Calculated properties

According to r2SCAN+rVV10, by a search for non-collinear orders, Ru2Hg2O7 pyrochlore has a M_tot (noncollinear) of 0.00 μB per formula unit. According to DFT-r2SCAN, Cd2Au2S3 (P-6m2) has a crystal density of 6.73 g/cm3, an energy relative to competing phases of 129 meV atom⁻¹, a cohesion energy of 2.93 eV/atom and a D(EF) of 0.07 per eV per atom.